Simulation summary

## model structure 2 for the SiO<sub>2</sub>-on-Si(001) system, regular Si-Si bond with added Cl (charge +1; 1.5 Å into the Si from the interface; nearest its centre are Si at 0.9 Å, Cl at 2.0 Å and Si at 2.0 Å) in a stack
PBEsol on HSE06 geometries results
remark: atoms' shifts narrowly missed their lab check; one small model of the interface; the named bond stays whole, and another breaks
initial-state Si 2p binding energy shift due to the defect, for a single atom 0.9 Å from the defect centre: 0.89 eV
initial-state Si 2p binding energy shift due to the defect, for a single atom 2.0 Å from the defect centre: 0.49 eV
initial-state O 1s binding energy shift due to the defect, for a single atom 2.1 Å from the defect centre: 0.73 eV
defect-induced Si 2p XPS binding energy shift in the initial-state approximation for an atom located 3.1 Å from the center of the defect, ranked 3rd of the 3 types there in descending order of value: 0.33 eV
defect-induced Si 2p core-level binding energy shift (initial-state approximation, single atom at 3.1 Å from the defect centre, 2nd highest in value of 3 groups there): 0.50 eV
defect-induced Si 2p XPS binding energy shift in the initial-state approximation for the one atom of the highest-valued of 3 types located 3.1 Å from the center of the defect: 1.36 eV